Relaxed structures from a DFT study of these cases:
- the reaction Ga* + Hhfac(g) → Ga(hfac)* + H* (on O) at a top Ga atom (originally bonded to 3 O) on bare β-Ga2O3(010)
- a top Ga atom (originally bonded to 3 O) carrying 1 hfac (the surface has 1 H on its O atoms) on bare β-Ga2O3(010)

They can include metastable forms and reference structures, such as a clean host or a free molecule. Learned potentials proposed many of the starting structures, and made any amorphous part.

A slab (C5F6Ga48H2O74), relaxed in r2SCAN+rVV10 with the first 40 atoms held:
135
Lattice="11.595 0 0 -2.9132 11.8541 0 0 0 27.5" pbc="T T F"
O 1.456 0.069 6.014
O 7.253 0.069 6.014
O 1.499 3.641 6.036
O 7.296 3.641 6.036
O 4.134 3.983 6
O 9.931 3.983 6
O -1.263 7.878 6
O 4.535 7.878 6
O 1.372 8.219 6.035
O 7.17 8.219 6.035
O 1.416 11.791 6.014
O 7.213 11.791 6.014
Ga 1.415 1.8 6.404
Ga 7.213 1.8 6.404
Ga -0.049 4.481 6.366
Ga 5.748 4.481 6.366
Ga 2.92 7.38 6.366
Ga 8.718 7.38 6.366
Ga 1.456 10.06 6.404
Ga 7.253 10.06 6.404
Ga 4.34 0.983 7.488
Ga 10.137 0.983 7.488
Ga 3.006 4.064 7.471
Ga 8.803 4.064 7.471
Ga -0.135 7.796 7.471
Ga 5.663 7.796 7.471
Ga -1.469 10.877 7.488
Ga 4.329 10.877 7.488
O 0.099 5.854 7.574
O 5.896 5.854 7.574
O 2.772 6.006 7.574
O 8.57 6.006 7.574
O 0.068 2.008 7.723
O 5.866 2.008 7.723
O 2.818 2.07 7.684
O 8.616 2.07 7.684
O 0.053 9.79 7.684
O 5.85 9.79 7.684
O 2.803 9.852 7.722
O 8.6 9.852 7.722
O 4.196 4.082 9.043
O 10 4.057 9.038
O -1.344 7.787 9.037
O 4.463 7.795 9.026
O 4.29 0.024 9.118
O 10.095 0.02 9.128
O 1.561 3.865 9.125
O 7.364 3.872 9.139
O 1.29 7.986 9.104
O 7.12 7.998 9.132
O -1.413 11.85 9.099
O 4.35 11.842 9.111
Ga 0.016 4.905 9.182
Ga 5.816 4.925 9.197
Ga 8.639 6.919 9.201
Ga 2.848 6.951 9.176
Ga 1.537 9.974 9.182
Ga 1.306 1.895 9.26
Ga 7.135 1.892 9.263
Ga 7.33 9.976 9.279
Ga 3.014 4.034 10.528
Ga 8.842 3.975 10.535
Ga -0.156 7.8 10.489
Ga 5.643 7.886 10.498
O 0.083 9.795 10.62
O 5.863 9.795 10.596
Ga 4.337 10.828 10.64
Ga 4.314 1.032 10.656
Ga 10.091 0.955 10.707
O 8.587 2.046 10.657
O 2.771 2.073 10.661
O 0.062 5.923 10.684
O 2.859 5.948 10.679
O 8.668 5.886 10.701
O 5.886 5.989 10.679
O 2.725 9.959 10.696
Ga -1.438 10.916 10.664
O 0.128 1.805 10.783
O 5.926 1.882 10.75
O 8.542 10.077 10.794
O 4.286 4.023 12.004
O -1.302 7.899 12.042
O 1.519 3.907 12.083
O 10.074 3.942 12.073
O 1.489 8 12.084
O 4.487 7.964 12.081
O 7.37 8.014 12.138
Ga 1.403 9.961 12.056
O 1.648 0.013 12.234
O 7.257 3.846 12.15
O 1.397 11.847 12.232
O 4.347 11.819 12.239
Ga 1.338 1.936 12.339
Ga 0.004 4.974 12.307
Ga 5.804 5.018 12.282
Ga 8.798 6.836 12.308
Ga 2.986 6.896 12.279
O 9.944 0.011 12.417
Ga 6.91 1.918 12.415
Ga 7.819 9.879 12.548
Ga 2.978 4.167 13.344
Ga 0.053 7.761 13.341
Ga 5.888 7.77 13.32
Ga 8.704 4.118 13.372
Ga 5.341 11.095 13.549
Ga 10.189 1.454 13.636
O 0.345 9.587 13.647
Ga 4.189 1.128 13.728
O 2.842 2.38 13.68
O 0.237 1.953 13.845
O 8.591 2.317 13.755
O 8.733 5.834 13.804
O 2.932 5.89 13.775
O 0.055 6.039 13.77
O 5.862 6.052 13.761
O 6.204 9.541 13.757
Ga -1.058 10.82 13.774
O 5.814 1.816 13.892
O 8.973 10.004 13.945
O 2.923 0.11 14.871
O 3.878 10.813 14.863
O 9.325 0.135 14.979
H 2.374 0.859 15.159
C 3.941 11.008 16.097
C 9.044 0.205 16.23
F 1.893 9.817 16.212
F 10.275 2.165 16.567
C 4.999 11.573 16.831
F 11.291 0.283 16.917
C 2.676 10.635 16.895
C 10.123 0.92 17.043
F 1.997 11.756 17.182
H 4.893 11.671 17.9
F 3.008 10.048 18.055
F 9.816 0.996 18.337

A slab (C5F6Ga48H2O74), relaxed in r2SCAN+rVV10 with the first 40 atoms held:
135
Lattice="11.595 0 0 -2.9132 11.8541 0 0 0 27.5" pbc="T T F"
O 1.456 0.069 6.014
O 7.253 0.069 6.014
O 1.499 3.641 6.036
O 7.296 3.641 6.036
O 4.134 3.983 6
O 9.931 3.983 6
O -1.263 7.878 6
O 4.535 7.878 6
O 1.372 8.219 6.035
O 7.17 8.219 6.035
O 1.416 11.791 6.014
O 7.213 11.791 6.014
Ga 1.415 1.8 6.404
Ga 7.213 1.8 6.404
Ga -0.049 4.481 6.366
Ga 5.748 4.481 6.366
Ga 2.92 7.38 6.366
Ga 8.718 7.38 6.366
Ga 1.456 10.06 6.404
Ga 7.253 10.06 6.404
Ga 4.34 0.983 7.488
Ga 10.137 0.983 7.488
Ga 3.006 4.064 7.471
Ga 8.803 4.064 7.471
Ga -0.135 7.796 7.471
Ga 5.663 7.796 7.471
Ga -1.469 10.877 7.488
Ga 4.329 10.877 7.488
O 0.099 5.854 7.574
O 5.896 5.854 7.574
O 2.772 6.006 7.574
O 8.57 6.006 7.574
O 0.068 2.008 7.723
O 5.866 2.008 7.723
O 2.818 2.07 7.684
O 8.616 2.07 7.684
O 0.053 9.79 7.684
O 5.85 9.79 7.684
O 2.803 9.852 7.722
O 8.6 9.852 7.722
O 4.197 4.086 9.048
O 9.991 4.07 9.042
O -1.347 7.78 9.037
O 4.467 7.792 9.036
O 4.288 0.026 9.121
O 10.095 0.002 9.09
O 1.571 3.877 9.113
O 1.287 7.985 9.11
O 7.114 7.985 9.133
O 4.35 11.837 9.123
O -1.416 11.851 9.096
Ga 1.33 1.9 9.245
O 7.348 3.871 9.153
Ga 0.017 4.903 9.18
Ga 5.811 4.937 9.204
Ga 8.638 6.911 9.206
Ga 2.85 6.951 9.18
Ga 1.535 9.973 9.187
Ga 7.125 1.888 9.28
Ga 7.328 9.959 9.269
Ga 3.01 4.043 10.529
Ga 8.828 3.976 10.532
Ga -0.168 7.795 10.497
Ga 5.644 7.887 10.52
Ga 10.11 0.981 10.62
O 8.59 2.052 10.633
O 0.066 9.793 10.612
O 5.863 9.799 10.603
Ga 4.306 1.023 10.669
O 0.128 1.863 10.735
O 2.776 2.08 10.658
O 0.036 5.914 10.687
O 8.64 5.888 10.719
O 2.847 5.957 10.691
O 5.868 5.987 10.698
O 2.709 9.97 10.713
Ga 4.336 10.831 10.661
Ga -1.468 10.898 10.651
O 5.939 1.833 10.796
O 8.527 10.042 10.771
O 4.264 4.012 12.02
O -1.33 7.896 12.039
O 1.489 3.91 12.077
O 10.041 3.903 12.095
O 1.448 8.005 12.095
O 4.463 7.983 12.092
Ga 1.362 9.958 12.061
O 1.622 0.026 12.203
O 7.199 3.815 12.194
O 7.303 8.056 12.157
O 9.995 0.051 12.275
Ga 1.305 1.942 12.316
Ga -0.036 4.967 12.309
Ga 5.773 5.021 12.303
Ga 2.96 6.918 12.292
Ga 8.743 6.881 12.314
O 1.368 11.843 12.253
O 4.331 11.757 12.304
Ga 6.887 1.869 12.487
Ga 7.659 9.998 12.501
Ga 2.938 4.175 13.341
Ga 10.129 1.499 13.41
Ga 8.653 4.12 13.378
Ga 0.013 7.757 13.352
Ga 5.854 7.786 13.356
O 0.256 9.607 13.63
Ga 4.093 1.111 13.748
O 8.542 2.28 13.738
O 2.786 2.39 13.687
Ga 4.733 10.743 13.736
Ga -1.172 10.816 13.74
O 0.162 1.944 13.805
O 8.688 5.841 13.789
O 2.904 5.893 13.774
O 0.012 6.029 13.766
O 5.826 6.062 13.778
O 6.093 9.59 13.786
O 8.844 10.04 13.893
O 5.753 1.737 13.955
O 3.253 9.7 14.414
O 2.79 0.115 14.863
H 2.232 0.869 15.121
O 7.745 0.059 15.226
F 1.584 7.907 15.372
C 2.612 10.067 15.461
C 6.707 0.295 15.911
C 1.761 8.984 16.145
C 2.709 11.283 16.107
F 7.605 2.451 16.394
F 0.572 9.443 16.534
C 6.767 1.528 16.828
H 1.998 11.515 16.887
F 5.552 2.065 16.978
F 2.426 8.578 17.239
F 7.186 1.119 18.045

A slab (C5F6Ga48H2O74), relaxed in r2SCAN+rVV10 with the first 40 atoms held:
135
Lattice="11.595 0 0 -2.9132 11.8541 0 0 0 27.5" pbc="T T F"
O 1.456 0.069 6.014
O 7.253 0.069 6.014
O 1.499 3.641 6.036
O 7.296 3.641 6.036
O 4.134 3.983 6
O 9.931 3.983 6
O -1.263 7.878 6
O 4.535 7.878 6
O 1.372 8.219 6.035
O 7.17 8.219 6.035
O 1.416 11.791 6.014
O 7.213 11.791 6.014
Ga 1.415 1.8 6.404
Ga 7.213 1.8 6.404
Ga -0.049 4.481 6.366
Ga 5.748 4.481 6.366
Ga 2.92 7.38 6.366
Ga 8.718 7.38 6.366
Ga 1.456 10.06 6.404
Ga 7.253 10.06 6.404
Ga 4.34 0.983 7.488
Ga 10.137 0.983 7.488
Ga 3.006 4.064 7.471
Ga 8.803 4.064 7.471
Ga -0.135 7.796 7.471
Ga 5.663 7.796 7.471
Ga -1.469 10.877 7.488
Ga 4.329 10.877 7.488
O 0.099 5.854 7.574
O 5.896 5.854 7.574
O 2.772 6.006 7.574
O 8.57 6.006 7.574
O 0.068 2.008 7.723
O 5.866 2.008 7.723
O 2.818 2.07 7.684
O 8.616 2.07 7.684
O 0.053 9.79 7.684
O 5.85 9.79 7.684
O 2.803 9.852 7.722
O 8.6 9.852 7.722
O 4.196 4.083 9.042
O 10.002 4.056 9.037
O -1.344 7.788 9.038
O 4.463 7.794 9.026
O 4.29 0.023 9.118
O 10.096 0.021 9.131
O 1.56 3.864 9.128
O 7.367 3.873 9.137
O 1.289 7.986 9.104
O 7.122 7.998 9.131
O -1.413 11.849 9.1
O 4.351 11.846 9.103
Ga 0.016 4.907 9.183
Ga 5.816 4.923 9.196
Ga 2.848 6.949 9.178
Ga 8.64 6.918 9.201
Ga 1.535 9.973 9.182
Ga 1.305 1.894 9.263
Ga 7.136 1.895 9.261
Ga 7.332 9.977 9.28
Ga 3.015 4.033 10.528
Ga 8.846 3.974 10.536
Ga -0.155 7.801 10.491
Ga 5.646 7.883 10.495
O 0.086 9.795 10.624
O 5.863 9.794 10.594
Ga 4.335 10.824 10.623
Ga 4.314 1.033 10.656
Ga 10.091 0.954 10.714
O 5.924 1.89 10.743
O 8.587 2.046 10.657
O 2.771 2.072 10.66
O 0.066 5.926 10.684
O 2.861 5.948 10.682
O 8.676 5.884 10.699
O 5.89 5.987 10.678
O 2.727 9.953 10.691
Ga -1.433 10.918 10.666
O 0.129 1.8 10.79
O 8.546 10.077 10.796
O 4.289 4.022 12.002
O -1.293 7.9 12.049
O 7.265 3.845 12.148
O 1.518 3.903 12.088
O 10.08 3.944 12.072
O 1.499 8.003 12.09
O 4.497 7.962 12.082
O 7.383 8.002 12.13
Ga 1.412 9.961 12.06
O 1.651 0.01 12.238
O 1.401 11.846 12.232
O 4.345 11.825 12.212
Ga 1.335 1.932 12.348
Ga 0.008 4.978 12.308
Ga 5.809 5.012 12.28
Ga 8.812 6.828 12.309
Ga 2.994 6.897 12.283
O 9.943 0.009 12.425
Ga 6.911 1.918 12.406
Ga 7.84 9.861 12.551
Ga 2.982 4.166 13.344
Ga 0.065 7.764 13.348
Ga 5.903 7.762 13.315
Ga 8.712 4.114 13.375
Ga 5.35 11.076 13.494
Ga 4.194 1.126 13.732
Ga 10.187 1.442 13.662
O 2.845 2.38 13.678
O 6.231 9.531 13.745
O 0.361 9.59 13.66
O 8.599 2.316 13.761
O 8.741 5.83 13.806
O 2.939 5.888 13.776
O 0.062 6.041 13.773
O 5.871 6.045 13.76
Ga -1.047 10.82 13.78
O 5.815 1.824 13.88
O 0.24 1.928 13.863
O 8.986 9.998 13.951
O 3.891 10.678 14.775
O 2.913 0.126 14.874
O 9.264 0.113 14.97
H 2.355 0.881 15.129
C 4.061 10.565 16.014
F 2.593 8.727 16.085
C 6.184 11.739 16.219
C 2.895 9.857 16.728
F 1.822 10.652 16.725
F 10.314 1.796 16.803
C 5.142 11.034 16.777
F 8.457 11.758 16.818
C 10.2 0.491 17.088
H 5.133 10.879 17.844
F 3.193 9.554 17.997
F 9.947 0.36 18.389
